Simulation summary

Crystal; Case; Method; Remark; ΔEb for electron capture, q = -2 (classical, from potential energy curves along the configuration coordinate) [eV]; Marcus barrier for electron capture in charge state -2 [eV]
m-HfO2; Re-for-Hf substitution (Re(Hf)), overall spin moment 1 μB when the defect charge is -2, 0 μB when it is -3, metastable arrangement when it is -2; HISS; "one charge is never the lowest (negative U); such barriers missed their lab check, and real ones can be far lower"; 0.00; 0.00